Computed values

Calculations on a neutral native Ge interstitial (Ge<sub>i</sub>) in Ge<sub>2</sub>Sb<sub>4</sub>STe<sub>7</sub> (Pm) (relative to the pure elements, supercell of 28 atoms) with HSE06 (remark: doubtful: it includes the strain energy of another functional's geometry) yield a defect formation enthalpy ΔH<sub>f</sub> of 1.8 eV.
With HSE06, we obtain for La<sub>2</sub>Ir<sub>4</sub>ZnGe<sub>3</sub> (P-4m2) a density of states within about 0.4 eV of the Fermi energy of 0.443 states/eV per atom.
With r2SCAN+rVV10, we obtain for the (010) facet of LaY<sub>5</sub>Sb<sub>6</sub> (C2/m) (thickness t = 13.1 Å) a calculated bandgap of 0.0 eV.
Calculations on the (100) surface of Co2Ni8Zn (C2/m) (12.2 Å film) with r2SCAN yield a work function φ of 4.4 eV.
With r2SCAN, we obtain for Pd substituting for Sn (Pd<sub>Sn</sub>) in A15 V<sub>3</sub>Sn (1 out of 8) a cell parameter a of 4.916 Å, a ⟨d<sub>NN</sub>⟩ (dopant site, 12-fold coordination) of 2.703 Å and a ΔV<sub>atom</sub>/V<sub>atom</sub> of -1.176 %.
With DD-r2SCANH, we obtain for neutral H at an interstitial site (H<sub>i</sub>) in LuF<sub>3</sub> (Pm-3m) (32-site supercell) a calculated maximum gap around the Fermi energy of 8.816 eV, a calculated E<sub>LUMO</sub> − E<sub>HOMO</sub> of 8.816 eV and a total spin moment per cell of 1 μB.
Calculations on a neutral As-on-Sb antisite (site 1 of 4) in In5GaAs2Sb4 (Pm) (24-atom cell, from the pure elements) with LDA (remark: doubtful: it includes the strain energy of another functional's geometry) yield a defect formation enthalpy ΔH<sub>f</sub> of 0.0 eV.
Calculations on WCr<sub>3</sub> (Fm-3m) with WC+SOC (remark: doubtful) yield a Fermi-surface average of v<sub>F</sub> of 2.786 10⁵ m/s.
Calculations on the (110) facet of Hf<sub>4</sub>ZrRh (P4/mmm) (thickness t = 4.5 Å) with r2SCAN yield a surface energy per unit area of 1.6 J/m2.
Calculations on a neutral Pd-on-Mg antisite (next to 2 Ca, 9 Mg and 1 Pd) in CaMg11Pd (P-1) (26-atom cell, from the pure elements) with HSE06 (remark: doubtful: it includes the strain energy of another functional's geometry) yield a defect formation enthalpy ΔH<sub>f</sub> of -1.7 eV.
With HSE06, we obtain for SrCrF<sub>4</sub> (I4/mcm) a calculated maximum gap around the Fermi energy of 4.307 eV, a calculated E<sub>LUMO</sub> − E<sub>HOMO</sub> of 4.307 eV and a highest spin moment of any atom of 3.290 μB.
With r2SCAN, we obtain for Pt substituting for Co in Fe7Co (Fmmm) (1 in 4) (remark: doubtful: it relaxed to a cell whose proportions differ from the given one's by over 8%) a substitutional energy of -0.6 eV.
With PBEsol, we obtain for the (11-20) facet of Sc<sub>3</sub>O (P6<sub>3</sub>22) (thickness t = 13.9 Å) a surface energy per unit area of 1.6 J/m2.
With PET-MAD-S 1.6 (machine-learned potential), we obtain for a neutral Ir antisite on the Sc site (IrSc) (next to 6 Ag, 2 Ir and 6 Sc) in Sc<sub>6</sub>IrAg<sub>5</sub> (Immm) (relative to the pure elements, supercell of 24 atoms) a defect formation enthalpy ΔH<sub>f</sub> of -0.6 eV.
Calculations on a (110) film of WIr<sub>2</sub>Ga (t ≈ 10 Å, outermost Ga atoms replaced with Sn) with vdW-DF2 yield a density of states within about 0.2 eV of the Fermi energy of 0.604 states/eV per atom.
With PET-MAD-S 1.6+D3(BJ) (machine-learned potential), we obtain for In<sub>2</sub>Ga<sub>2</sub>AsSb<sub>3</sub> (Amm2) a formation enthalpy of -0.2 eV atom⁻¹.
With HSE06, we obtain for a neutral Ga vacancy (5-fold site) in SrGa6 (P4/mmm) (28-atom cell, Ga-rich) (remark: doubtful: it includes the strain energy of another functional's geometry) a defect formation enthalpy ΔH<sub>f</sub> of 1.0 eV.
Calculations on Mn substituting for Ti in TiRu3RhAl3 (P4mm) (1 in 4) with r2SCAN (remark: doubtful) yield a substitutional energy of 1.4 eV.
Calculations on the (110) facet of rock-salt InAs (thickness t = 4.0 Å) with r2SCAN yield an avg. NN distance r<sub>NN</sub> of 2.620 Å, a film thickness t from the outermost nuclear positions of 2.392 Å and a shortest interatomic contact of 2.620 Å.
With HSE06, we obtain for the (110) facet of Pd<sub>8</sub>SbSe<sub>2</sub> (C2/m) (thickness t = 7.7 Å) a density of states within about 0.2 eV of the Fermi energy of 0.370 states/eV per atom.
With r2SCAN, we obtain for a neutral Si-on-Mn antisite (next to 3 Mn and 5 Si) in Mn11Si5 (Pm-3m) (32-atom cell) (remark: doubtful) a density of states within about 0.4 eV of the Fermi energy of 0.500 states/eV per atom, a spin polarization around the Fermi energy of 82.55 %, a total spin moment per cell of 5 μB and a highest spin moment of any atom of 2.892 μB.
With HSE06, we obtain for the (100) facet of TaNbSn (I4mm) (thickness t = 5.3 Å) a work function φ of 3.9 eV.
With PBEsol, we obtain for Pt<sub>6</sub>Al<sub>5</sub>In<sub>3</sub>Si (R3) a density of states within about 0.4 eV of the Fermi energy of 0.196 states/eV per atom, a shear modulus (VRH average) of 62.47 GPa, a Young's modulus (Voigt–Reuss–Hill average) of 165.2 GPa, a highest zone-center phonon frequency of the computed cell of 336.1 1/cm, a formation energy referenced to the R-3 phases of Pt<sub>6</sub>In<sub>8</sub>Si and Pt<sub>6</sub>Al<sub>8</sub>Si of 49.88 meV/atom and a VRH Poisson's ratio of 0.322.
Calculations on a neutral Ti vacancy defect (VTi) (next to 6 Mo, 6 Nb and 2 Ti) in Ti<sub>5</sub>Nb<sub>5</sub>Mo<sub>2</sub> (C2/m) (36-site supercell) with HSE06 yield a density of states within about 0.4 eV of the Fermi energy of 1.046 states/eV per atom.
Calculations on the (100) facet of orthorhombic LaYO<sub>3</sub> (thickness t = 6.0 Å) with r2SCAN yield an ionization potential (IP) of 5.4 eV.
Calculations on Rb<sub>2</sub>KNaPb<sub>4</sub>Sb<sub>4</sub> (Cm) with r2SCAN yield a V/N of 38 Å^3/atom.
With r2SCAN, we obtain for a neutral native Rb interstitial (Rb<sub>i</sub>) in RbCl<sub>2</sub> (I4/mmm) (30-site supercell) a total spin moment per cell of 1 μB.
With r2SCAN, we obtain for neutral H at an interstitial site (H<sub>i</sub>) in CdZn<sub>4</sub>S<sub>5</sub> (Cm) (relative to the pure elements, supercell of 30 atoms) a defect formation enthalpy ΔH<sub>f</sub> of 2.5 eV.
Calculations on Al substituting for Mg (AlMg) in MgNiAu<sub>6</sub> (P4/mmm) (1 out of 4) with HSE06 yield a substitutional energy of 0.7 eV.
Calculations on CoCu<sub>8</sub> (I4/mmm) with MACE-MPA-0 (machine-learned potential) yield a V/N of 12 Å^3/atom.
With LDA, we obtain for Ag substituting for Ga (AgGa) in MnGa<sub>4</sub> (Im-3m) (1 out of 32) a density of states within about 0.4 eV of the Fermi energy of 0.425 states/eV per atom, a total spin moment per cell of 0.000 μB and a highest spin moment of any atom of 0.691 μB.
With BEEF-vdW, we obtain for a neutral Zn antisite on the La site (ZnLa) in La<sub>2</sub>Zn<sub>4</sub>GaAl<sub>3</sub> (P-4m2) (relative to the pure elements, supercell of 30 atoms) (remark: doubtful: it includes the strain energy of another functional's geometry) a defect formation enthalpy ΔH<sub>f</sub> of 3.9 eV.